DFT results

| Compound | Space group | Functional | Result |
|---|---|---|---|
| InSc$_{2}$Al$_{3}$N$_{6}$ | Amm2, #38 | r2SCAN | density ρ 5.007 g/cm3; average nearest-neighbor distance 2.048 Å; cell parameter a 4.378 Å; cell parameter along the b axis 4.401 Å; lattice constant c 12.73 Å; mean In-site bond distance (CN = 6) 2.211 Å |
| ordered IrIn$_{1.25}$Ga$_{0.75}$ | P$\bar{4}$3m, #215 | r2SCAN | density ρ 10.85 g/cm3; average nearest-neighbor distance 2.660 Å; cell parameter a 6.193 Å; mean Ir-site bond distance (CN = 8) 2.682 Å |